First-principles data

Si$_{0.5}$Ge$_{0.5}$(100) with Si–OH and Ge–H on every dimer, alternating between the two sides of the row, etch step (*Ge)(*GeH)(*Si)Si(OH) + HF(g) + H2O(g) → (*Ge)(*GeH)SiF(OH) + *SiH + H2O(g) (HF breaking the Si-Si back bond, with H2O as the proton's relay), at the Si that starts bonded to O at 1.66, Si at 2.36, Ge at 2.40 and Ge at 2.47 Å, whose 2.36 Å bond breaks, 1.22 nm² cell / r2SCAN+rVV10 (remark: not checked against measurements; one random arrangement of the alloy) / simultaneous adsorption energy of both reactant molecules (below zero when bound) -1.34 eV
amorphous InGaZnO$_4$, O atom (bonded to 3 In; 3.44 Å from the defect) at an O vacancy holding one H (charge +1; as H on metal; the missing O was bonded to 3 In and 1 Zn; nearest metals Zn at 1.8 Å, In at 2.1 Å, In at 2.4 Å, In at 2.5 Å and Ga at 3.6 Å) / r²SCAN (remark: not checked against measurements; a learned potential made the glass; without the cell's charged background, about 0.2 eV higher per unit of positive charge; with the core hole its sign may differ) / O 1s BE shift (initial state only) vs. mean O BE of the defect-free film -0.21 eV / initial-state contribution to the O 1s binding energy shift, referenced to the same atom with no defect present 0.21 eV
amorphous Al$_2$O$_3$ bearing 7.2 fluorine atoms per square nanometer, surface O atom (bonded to 2 Al, and to B of the adsorbate; 0.3 Å below the adsorbate-free surface's top heavy atom) beside intact adsorbed BCl3, coverage 0.90 per nm² / PBEsol ΔSCF on r2SCAN+rVV10 geometries (remark: its lab check passed, but had no case like this; one small patch, and a learned potential made the glass; the surface is metastable, as it has a lower form; partly dissociated, with a bond stretched by over 18%; at best metastable, as a reacted form is lower; a bond of the surface opens) / E$_B$(O 1s) (adsorbate-free surface E$_{vac}$ = 0, calibrated to one experimental line) 538.31 eV / ΔE$_B$(O 1s) relative to the substrate line 0.57 eV
elementary step SiCl$_3$I* + * → SiCl$_3$* + I* on CoSi$_2$(111) with Si termination / harmonic transition-state theory on r2SCAN+rVV10//rev-vdW-DF2 (remark: the same calculation in rev-vdW-DF2 missed its lab check on barriers) / log10(k$_f$/s⁻¹) at 200 °C 7.7 / log10(k$_f$/s⁻¹) at 300 °C 8.6 / log10(k$_f$/s⁻¹) at 400 °C 9.2 / log10 of the reverse rate coefficient in s⁻¹ per surface site at 300 °C, for unit coverages of the reacting species -5.3 / base-10 logarithm of the reactive sticking coefficient at 300 °C -4.2
a free-standing (100) film of 6 cation layers cut from polar orthorhombic (Pca21) ZrO2, polar axis c, with 2 × (O replaced by 2 F) on each face per 26 Å² cell / r2SCAN+rVV10 (remark: not checked against measurements) / average cation–F bond length for surface F coordinated to 1 cation 1.90 Å / mean Bader charge on surface fluorine atoms coordinated to 1 cation -0.66 e / average bond length d$_{avg}$ of surface F coordinated to 2 metal atoms 2.11 Å / average Bader charge on surface F atoms bonded to 2 cations -0.74 e / average bond length d$_{avg}$ of surface O coordinated to 3 metal atoms 2.13 Å / average Bader charge on surface O atoms bonded to 3 cations -1.33 e
gaseous WCl5(AsH3), name: (arsine)pentachlorotungsten / ωB97X-D3(BJ) / maximum Hirshfeld N$_α$ − N$_β$ on one Cl atom 0.09 / Hirshfeld spin population on the arsine ligand 0.01
2 ML of pseudomorphic Ru on Cu(111) / r2SCAN+rVV10 (remark: the slab's magnetism may be an artefact; the added element's arrangement is assumed) / vacuum work function 5.09 eV
amorphous SiO$_2$ surface with 4.1 OH nm⁻², etch step (*O)3Si(OH) + H2O(g) → (*O)2Si(OH)2 + *OH (H2O breaking the Si-O back bond), at a site where one Si atom starts bonded to O at 1.60, O at 1.63, O at 1.64, O at 1.64 Å, 1.45 nm² cell / transition-state theory on rev-vdW-DF2//r2SCAN+rVV10 (remark: r2SCAN+rVV10 missed its lab check on barriers; a higher saddle may lie on the way; one patch of a glass that a learned potential made; one site of one small amorphous model; the surface is metastable, as it has a lower form) / log10 of the rate of passing over the activation barrier in s⁻¹ per available site, gas reactant at 1 Torr, 25 °C -14.1 / log10 of the rate of passing over the activation barrier in s⁻¹ per available site, gas reactant at 1 Torr, 250 °C -7.4 / log10 of the rate of passing over the activation barrier in s⁻¹ per available site, gas reactant at 1 Torr, 600 °C -3.7 / log10 of the unimolecular rate constant in s⁻¹ at 25 °C, adsorbed state to transition state -11.8 / log10 of the unimolecular rate constant in s⁻¹ at 250 °C, adsorbed state to transition state -1.5 / log10 of the unimolecular rate constant in s⁻¹ at 600 °C, adsorbed state to transition state 4.0
gaseous Zr(SiMe3)Cl3, name: trichloro(trimethylsilyl)zirconium / B2GP-PLYP-D3(BJ)//ωB97X-D3(BJ) (remark: not checked against measurements) / vertical IE 8.46 eV / adiabatic ionization energy 7.86 eV / electron affinity (vertical) 0.97 eV / AEA 1.45 eV / vertical detachment energy of the anion 1.88 eV
silicon (100)-(2×1) with a single hydrogen on each dimer atom, etch step (*Si)2(*SiH)SiCl + Cl(g) → Si-Cl-Si, with the radical bridging the two atoms whose bond has parted (Cl• breaking the Si-Si dimer bond), 1.18 nm² cell / HSE06-D3(BJ)//r2SCAN+rVV10 (remark: not checked against measurements; its electronic state is in doubt; without the halogen atom's spin-orbit coupling) / product energy with respect to the separated reactants -1.54 eV
hydroxylated (010)-oriented β-Ga$_2$O$_3$ surface with 5.8 × 10¹⁴ terminal and 5.8 × 10¹⁴ bridging OH per cm², band of the bend of OH bonded to Ga (the 2nd highest in wavenumber of 4 such; 2 modes per cell), 1.4 nm² cell / GGA-PBEsol (remark: not checked against measurements; rough, from few k-points) / total in-plane IR intensity per cell (both components added) 150 km/mol
amorphous SiCN:H with a hydrogen content of 39 at.% (simulation cell Si$_{36}$N$_{22}$C$_{28}$H$_{54}$), reaction Si-C + HCl → Si-Cl + H-C of one molecule with one Si-C bond, at one 1.87 Å bond picked as typical, with the attacked Si bonded to 1 N and 3 C, and the leaving C to 2 H and 2 Si at angles of 105°, 113° and 117° to the bond, with the molecule beside it, before it reacts / r2SCAN+rVV10 (remark: the glass is a bond-switching model) / Si–C distance (attacked atom to leaving atom) 1.87 Å / distance between the attacked Si and the Cl of the molecule 5.47 Å / Cl(molecule)–H(transferred) distance 1.29 Å / d(C_leaving–H_transferred) 4.55 Å
5-layer stack of WS2 in AbA BcB CbC BaB AcA stacking, sites lettered from the bottom, anions in capitals / HSE06 on r2SCAN+rVV10 geometries (remark: not checked against measurements) / conduction band minimum at K relative to the top vacuum level -3.946 eV / layer-resolved CBM weight (layer 1, numbered bottom to top) 100 % / layer-resolved CBM weight (layer 2, numbered bottom to top) 0.00 % / layer-resolved CBM weight (layer 3, numbered bottom to top) 0.00 % / layer-resolved CBM weight (layer 4, numbered bottom to top) 0.00 % / layer-resolved CBM weight (layer 5, numbered bottom to top) 0.00 %
clean Mo(110) surface, reaction [C5H7O2]* + Ru(EtCp)2 → EtCp* + [C5H7O2]Ru(EtCp)* (Ru(EtCp)2 = bis(ethylcyclopentadienyl)ruthenium) at a full inhibitor layer of acetylacetone (enol) (bound by Hacac → C5H7O2* + ½ H2; 3.3 per nm²), less one molecule per cell,, 1.54 nm² cell, gas at 10 Pa / transition-state theory on rev-vdW-DF2//r2SCAN+rVV10 (remark: not checked against measurements; from a constrained structure, not a true saddle; the reference layer relaxed to a lower form; with estimated vibrations) / log k (base 10, k in s⁻¹) for the surface reaction from the adsorbed state at 250 °C -33.1
dissociation of adsorbed BHOC(CH$_3$)(CHC(CH$_3$)(O)) into acac* and BH* on Ni(111), acac: acetylacetonate / rev-vdW-DF2 / breaking B-O bond distance at the TS 2.16 Å / imaginary frequency of the transition state (magnitude, rigid slab) 189 cm^-1 / q$_{Bader}$(ads) at the TS -0.75 e / zero-point energy correction to the forward activation energy -0.06 eV
gas-phase reaction LaCl3(AsH3) → LaCl3 + AsH3 / ωB97M(2)//PBE0-D3(BJ) (remark: not checked against measurements) / bond strength as the dissociation enthalpy at T = 298 K 58.4 kJ/mol
a-Si$_2$N$_2$O, reaction Si-N + H2O → Si-OH + H-N of one molecule with one Si-N bond, at one 1.88 Å bond picked for a low transition state, with the attacked Si bonded to 4 N, and the leaving N to 3 Si at angles of 89° and 156° to the bond / r2SCAN+rVV10 (remark: this method missed its lab check on reaction energies; a learned potential made the glass) / ΔG$_r$ (T = 25 °C, p$_i$ = 1 bar for every gas) -0.77 eV / ΔG$_r$ (T = 400 °C, p$_i$ = 1 bar for every gas) -0.13 eV / ΔG$_r$ (T = 900 °C, p$_i$ = 1 bar for every gas) 0.70 eV
C-doped polar orthorhombic HfO$_2$ (Pca2₁) with C on 6.25% of cation sites, stress-free, one quasi-random Hf30C2O64 cell / HSE (remark: not checked against measurements) / lattice constant a 5.243 Å / lattice constant b 5.048 Å / lattice constant c 5.062 Å
wurtzite GaN with Gd on 8.33% of the cation sites, (0001) film at -2% biaxial strain, one quasi-random Ga44Gd4N48 cell / GGA-PBEsol (remark: the same calculation in r2SCAN+rVV10 missed its lab check) / high-frequency dielectric constant perpendicular to the c axis 6.01 / out-of-plane optical dielectric constant (parallel to c) 6.32
Co(cyclo[CCHCHCHCH])Cp adsorbed on Al/Co-terminated CoAl(110) / rev-vdW-DF2 / total net Bader charge summed over the adsorbate atoms -0.93 e / work function shift on adsorption at 1 adsorbate per 1.6 nm² -0.72 eV / wavenumber of the stiffest harmonic adsorbate mode 3150 cm^-1
AlMe3 adsorbed on amorphous Ta2O5 with 4.7 OH per nm², coverage 0.79 per nm², intact / r2SCAN+rVV10 (remark: one small patch, and a learned potential made the glass; the surface is metastable, as it has a lower form) / q$_{ads}$ (Bader, net) 0.08 e / E$_{vac}$(after adsorption) − E$_{vac}$(before adsorption) 0.98 eV
amorphous Al2O3 on amorphous InGaZn4O7, O atom (bonded to 1 Si at 1.68 Å, 1 Ga at 1.90 Å and 1 Zn at 2.07 Å; bonded to the added Si; 3.7 Å into the amorphous InGaZn4O7 from the interface) at Si on Zn's site with added H (charge +3; 2.3 Å into the amorphous InGaZn4O7 from the interface) in a stack / HSE (remark: one small model of the interface; includes a wider rearrangement of the stack) / O IAO charge (ground state) -0.95 e
a-HfO$_2$ with a surface OH coverage of 6.7 per nm², HfCl4 adsorbed on a full inhibitor layer of butylamine (bound by BuNH2 + OH* → C4H10N* + H2O; 4.2 per nm²), 1.19 nm² cell / HSE06-D3(BJ)//r2SCAN+rVV10 (remark: not checked against measurements; it binds more strongly between the inhibitors; one patch of a glass that a learned potential made) / molecular E$_{ads}$, negative for exothermic adsorption -0.93 eV
a stack of amorphous SiO2 on β-Ga2O3(010), interface 1 / r²SCAN (remark: one small model of the interface; the same calculation in HSE06 missed its lab check) / valence band offset (VBM of β-Ga2O3 less that of amorphous SiO2) 0.54 eV / conduction band offset (CBM of amorphous SiO2 less that of β-Ga2O3) 2.80 eV
slab model of the monoclinic Hf$_{0.5}$Zr$_{0.5}$O$_2$ (110) surface (P21/c, free-standing, 8 cation layers), Hf and Zr in alternate planes, with 2 × (O replaced by 2 F) on each face per 38 Å² cell / r2SCAN+rVV10 (remark: not checked against measurements) / mean M–(μ_3-O) bond distance on the face with the lower vacuum energy level 2.08 Å / mean Bader (AIM) charge per O atom bonded to 3 cations at the face whose vacuum level lies lower -1.30 e
wurtzite-structure GaN containing 12.5 at.% zinc and 4.17 at.% molybdenum relative to total cations, stress-free, one quasi-random Ga40Zn6Mo2N48 cell, uniform polarization reversal through the layered hexagonal structure / r2SCAN+rVV10 / V$_{TS}$ per cation 22.51 Å³ / c/a ratio at the saddle point 1.427 / calculated energy band gap (at the transition state) 0.87 eV
GaN(10-10), with one F on each top Ga and one H on each top N, band of the N-H stretch of hydrogen-bonded NH bonded to three Ga (6 modes per cell), 1.0 nm² cell / GGA-PBEsol (remark: not checked against measurements) / infrared band strength per cell for out-of-plane polarisation 120 km/mol
O atom loss from gaseous S(O)H$_2$ to form H$_2$S / ωB97M-V//ωB97X-D3(BJ) (remark: not checked against measurements) / dissociation energy at 0 K 2.74 eV
isolated neutral Si–Ar diatomic system, lowest electronic state found / scalar-relativistic r2SCAN / highest occupied molecular orbital energy at a separation of 0.15 Å -3.63 eV / highest occupied molecular orbital energy at a separation of 0.2 Å -2.18 eV / highest occupied molecular orbital energy at a separation of 0.25 Å -5.96 eV / highest occupied molecular orbital energy at a separation of 0.3 Å -7.91 eV / highest occupied molecular orbital energy at a separation of 0.35 Å -8.42 eV / highest occupied molecular orbital energy at a separation of 0.4 Å -5.44 eV
bixbyite In2O3 in Ia-3, vacancy of O next to a vacancy of O, net spin 1 μB at charge +3 and 0 μB at charge +2, in a metastable form at charge +3 / HSE (remark: one charge is never the lowest (negative U); the pair isn't bound at some charges; the host also self-traps holes; such barriers missed their lab check, and real ones can be far lower) / classical hole-capture energy barrier from the crossing of the configuration-coordinate curves, initial charge +2 0.10 eV / hole capture barrier from Marcus theory (initial charge state +2) 0.13 eV
dissociative electron attachment to gas-phase GeF$_2$(NH$_2$) yielding GeF(NH$_2$)⁻ + F / ωB97M-V//ωB97X-D3(BJ) (remark: not checked against measurements) / thermochemical reaction threshold ΔE(0 K) 2.96 eV
YNi$_2$B$_2$C in I4/mmm, r2SCAN structure / HSE / ballistic-limit conductance per cross-sectional area, current crossing the (001) plane 0.582 ×10¹⁵ S/m² / ballistic-limit conductance per cross-sectional area, current crossing the (100) plane 0.739 ×10¹⁵ S/m² / ballistic-limit conductance per cross-sectional area, current crossing the (110) plane 0.786 ×10¹⁵ S/m² / ballistic-limit conductance per cross-sectional area, current crossing the (101) plane 0.734 ×10¹⁵ S/m² / ballistic-limit conductance per cross-sectional area, current crossing the (111) plane 0.775 ×10¹⁵ S/m²